Simulation summary

Formula, Space group, observed, Method, Energy of formation [eV/atom]
Cr2ZrVO6, "R3, #146", -, DFT (r2SCAN), -2.75
Cd2TeS, P-4m2, -, DFT (r2SCAN), -0.66
Tb4Fe2O9, "P2_1/c, #14", -, DFT (r2SCAN), -3.13
InSbTe4, C2/m, -, r2SCAN+rVV10, -0.14
half-Heusler LuPdSb, -, -, DFT (r2SCAN), -1.17
Ni5SiTe2, I4/mmm, -, r2SCAN+rVV10, -0.34
HfMn6GaSn5, "P-6m2, #187", -, DFT (r2SCAN), -0.12
silicon phosphide, "R-3c, #167", SiP (Cmc21): formation enthalpy = -0.325 eV/atom, r2SCAN+rVV10, -0.16